Simulation summary

formula  system  method  remark  result
[RuF3(OH)(H2O)2]− in water  octahedral, doublet  B3LYP-D4/C-PCM with 12 explicit outer waters  -  mean length of the Ru–F bonds 2.024 Å; mean Ru–O(hydroxido) bond length 1.975 Å; mean Ru–O(H2O) bond length 2.115 Å; count of donated hydrogen bonds to outer-sphere water 5; number of solute–outer water hydrogen bonds with the solute as acceptor 8
[RuF2(OH)3(H2O)]− in water  octahedral, triplet  B3LYP-D4/C-PCM with 12 explicit outer waters  -  mean length of the Ru–F bonds 2.001 Å; mean Ru–O(hydroxido) bond length 1.946 Å; mean Ru–O(H2O) bond length 2.082 Å; count of donated hydrogen bonds to outer-sphere water 5; number of solute–outer water hydrogen bonds with the solute as acceptor 9
aqueous [RuF(H2O)5]⁺  octahedral, singlet  B3LYP-D4/C-PCM with 12 explicit outer waters  -  mean length of the Ru–F bonds 2.157 Å; mean Ru–O(H2O) bond length 2.152 Å; count of donated hydrogen bonds to outer-sphere water 10; number of solute–outer water hydrogen bonds with the solute as acceptor 7
[RuF4(OH)2]²⁻ dissolved in water  octahedral, triplet  B3LYP-D4/C-PCM with 12 explicit outer waters  -  mean length of the Ru–F bonds 1.970 Å; mean Ru–O(hydroxido) bond length 1.948 Å; count of donated hydrogen bonds to outer-sphere water 1; number of solute–outer water hydrogen bonds with the solute as acceptor 9
[RuF4(OH)(H2O)]− in water  octahedral, triplet  B3LYP-D4/C-PCM with 12 explicit outer waters  -  mean length of the Ru–F bonds 1.940 Å; mean Ru–O(hydroxido) bond length 1.926 Å; mean Ru–O(H2O) bond length 2.066 Å; count of donated hydrogen bonds to outer-sphere water 3; number of solute–outer water hydrogen bonds with the solute as acceptor 7
[RuF(OH)4(H2O)]− in water  octahedral, triplet  B3LYP-D4/C-PCM with 12 explicit outer waters  a structure keeps a stray imaginary mode  mean length of the Ru–F bonds 1.949 Å; mean Ru–O(hydroxido) bond length 1.979 Å; mean Ru–O(H2O) bond length 2.108 Å; count of donated hydrogen bonds to outer-sphere water 6; number of solute–outer water hydrogen bonds with the solute as acceptor 8